At the CHGNet 0.3.0 (machine-learned potential) level, Na3MnH6 [R-3] (-1.2% biaxial strain in the (11-20) plane) shows a V/N of 10.4 Å³/atom.
According to HSE, RaCd2As2 [P-3m1] has a V/N of 28.8 Å³/atom.